Simulation summary

DFT (PBEsol) gives the (100) facet of CoCu3Al5 [I-4m2, No. 119] (8.0 Å film) a mean NN distance of 2.424 Å, a separation of the film's two opposite outermost atomic planes of 6.511 Å and a shortest interatomic distance of 2.393 Å.
r2SCAN meta-GGA predicts that LaCuAl3 [Fmm2, No. 42] has a calculated VBM–CBM gap of 0.00 eV.
HSE06 hybrid DFT gives a Bi-for-Ge substitution in CaGeO3 perovskite [Pnma, No. 62] (1 in 8) (remark: doubtful) a calculated largest Eg near the Fermi energy of 1.751 eV.
MS0 gives the (100) facet of In4AlP4Sb [I-4m2, No. 119] (4.2 Å film) an IP of 4.62 eV.
r2SCAN meta-GGA gives RbErO2 [R-3m, No. 166] a net spin moment of 0.75 μB/atom.
v2-sregTM predicts that Zr2PdPtGe2 [Pmc21, No. 26] has a density of states within about 0.4 eV of the Fermi energy of 0.295 states/eV per atom.
HSE06 hybrid DFT predicts that neutral Sn on the Pb site (next to 3 Se and 3 Te) in Pb2SnSe2Te [P3m1, No. 156] (24-atom cell) (remark: doubtful: the cells may differ in a second way, such as a distortion that only some of them made, so their differences needn't come from the stated change) has a maximum atomic displacement in the host lattice of 0.234 Å.
r2SCAN meta-GGA gives a vanadium-for-Zr substitution in ZrSnS4 [P21, No. 4] (1 in 4) a total magnetic moment per cell of 1 μB and a maximum local spin moment of 1.080 μB.